Hg2SiO4 (space group Fddd), sheet, 1 layer; PBE+D3(BJ); conduction band minimum below the vacuum level 3.9 eV
monoclinic GaInPAs (space group No. 8), (010) slab, 10.3-Å-thick slab; DFT (PBE); γ_surf 0.4 J/m²
2H-AlN, N-site C, +0.75% (0001) epitaxial strain, dopant fraction 1/18; rSCAN (remark: doubtful); total spin magnetic moment of the cell 1 Bohr magnetons
monoclinic NiCoHfSi₂ (space group No. 12), (010) slab, 5.5-Å-thick slab; DFT (PBEsol); near-Fermi-level density of states (DOS, window half-width ≈ 0.2 eV) 0.963 states/eV per atom
hexagonal AlB₂ (space group No. 191), Al-site Pb, 1 out of 18; DFT (PBEsol); near-Fermi-level density of states (DOS, window half-width ≈ 0.4 eV) 0.117 states/eV per atom
orthorhombic SnGeSi₂O₈ (space group No. 71), neutral missing O atom (next to 1 Ge, 1 Si and 1 Sn), periodic cell with 36 atoms; DFT (r2SCAN); average displacement of first-nearest-neighbor atoms away from the defect site -0.101 Å; maximum displacement of a host atom from its unrelaxed position 0.357 Å
orthorhombic Sn₄SSe₂Te (space group No. 47); DFT-LDA; compression modulus 58 GPa
orthorhombic TiZrN (space group No. 65); DFT-LDA; near-Fermi-level density of states (DOS, window half-width ≈ 0.2 eV) 0.553 states/eV per atom
orthorhombic ordered Ga₀.₇₅Al₀.₂₅N (space group No. 65); AM05; calculated width of the largest electronic gap close to EF 0.887 eV; calculated E_LUMO − E_HOMO 0.887 eV; vs measured: Ga0.75Al0.25N (alloy, amorphous): optical gap = 4.1 eV (film, from transmission cutoff near 300 nm, UV-visible transmission)
rhombohedral ordered Sn₀.₅Ge₀.₂₅Si₀.₂₅ (space group No. 160), (112̄0) slab, 4.3 Å slab, dangling bonds saturated with H; DFT-LDA; valence band maximum below the vacuum level 4.9 eV
InGaP2 (space group P3m1), (11-20) surface, 6.0 Å film; LAK; valence band maximum below the vacuum level 5.8 eV
half-Heusler YNiBi (space group F-43m), (110) surface, 9.0 Å film; hybrid DFT (HSE06); calculated E_gap 0.3 eV
B1 PbSe, neutral antisite Se on the Pb sublattice, periodic cell with 32 atoms; TPSS; calculated E_LUMO − E_HOMO 0.000 eV
trigonal Zn₆Eu₃As₅P (space group No. 157); DFT (PBEsol); net magnetization 1.4 μ_B/atom
hexagonal TaTiSi₂ (space group No. 187), (112̄0) slab, 7.3-Å-thick slab; MS2; near-Fermi-level density of states (DOS, window half-width ≈ 0.2 eV) 0.704 states/eV per atom
FeNi₃, (111) thin film, t ≈ 8 Å, outermost Ni atoms replaced with Co; DFT (PBEsol); near-Fermi-level density of states (DOS, window half-width ≈ 0.2 eV) 0.995 states/eV per atom; maximum site-projected spin moment 2.748 Bohr magnetons
Cd4Se3S (space group Pm-3m), neutral Se-on-S antisite, 32-atom cell; DFT (r2SCAN); average displacement of first-nearest-neighbor atoms away from the defect site 0.058 Å; maximum displacement of a host atom from its unrelaxed position 0.058 Å
Ti2Pd3 (space group Cmcm), (001) surface, 4.6 Å film; DFT (r2SCAN) (remark: doubtful: it includes the strain energy of another functional's geometry); γ_surf 1.6 J/m²
BeAl2O4 (space group P21/m); DFT-LDA; reciprocal of the direction-averaged inverse hole effective mass 2.198 m_e
orthorhombic Cd₂PbS₃ (space group No. 44), (100) slab, 8.4-Å-thick slab; HSE06@PBE; valence band maximum below the vacuum level 5.5 eV
WSe₂, two-dimensional structure; HSE03; calculated width of the largest electronic gap close to EF 2.057 eV; calculated E_LUMO − E_HOMO 2.057 eV
trigonal ZrCdCSe (space group No. 156); DFT (PBE); volume 23 Å^3/atom
1T-PtSe₂, Se-site I, 1 out of 18; PBE+D3(BJ); unit cell dimension a 3.787 Å; c-axis lattice parameter 4.913 Å; ⟨dNN⟩ (dopant site, 3-fold coordination) 2.695 Å; ΔV_atom/V_atom 2.664 %
orthorhombic SnHfO₄ (space group No. 65); DFT-LDA; calculated E_gap 2.3 eV
Zr3TaC4 (space group Pm-3m); MACE-MPA-0 (machine-learned potential); volume 13 Å^3/atom
trigonal Zn₂CdMgS₄ (space group No. 156), neutral missing Cd atom, (0001) biaxial strain ε = +1.5%, 32-atom cell, relative to the pure elements; DFT (PBEsol); E_form 3.9 eV
trigonal Al₂GaAs₂P (space group No. 156), (112̄0) slab, 7.9-Å-thick slab; PET-MAD-S 1.6 (machine-learned potential); γ_surf 0.8 J/m²
orthorhombic ordered Hf₀.₅Ti₀.₅N (space group No. 59), (001) slab, 6.2-Å-thick slab; DFT (PBE); γ_surf 2.7 J/m²
bcc Fe (space group No. 229), (001) slab, 18.4-Å-thick slab; DFT-LDA (remark: doubtful: it includes the strain energy of another functional's geometry); γ_surf 3.5 J/m²; vs measured: Fe (Im-3m): mean surface energy = 2.1 J/m² (generally measured just below the melting point)
tetragonal Y₂PBr₂Cl (space group No. 123); DFT (PBEsol) (remark: doubtful); near-Fermi-level density of states (DOS, window half-width ≈ 0.4 eV) 0.240 states/eV per atom
orthorhombic Al₃Ni (space group No. 65); DFT (r2SCAN); near-Fermi-level density of states (DOS, window half-width ≈ 0.4 eV) 0.406 states/eV per atom
monoclinic Ti₆C₅N (space group No. 12); PET-OMAD-S (machine-learned potential); enthalpy of formation -1.1 eV/atom